First-principles data

When a (110)-oriented surface of L12 lanthanum tristannide (Pm-3m) is calculated with r2SCAN, the surface energy is 0.7 J/m2.